Computed values

Calculations on trigonal Sb6Te13 (space group #164) (element: Te) with r2SCAN meta-GGA yield an average screening contribution to the Te 3d5/2 shift of 0.15 eV.